1. GaTaW₂ (space group P4/mmm, tetragonal): r²SCAN ρ 15.97 g/cm^3, average distance from each atom to its closest neighbor 2.720 Å, unit-cell parameter a 3.342 Å, lattice constant c 5.756 Å, average distance from the W site to its 14 nearest neighbors 2.948 Å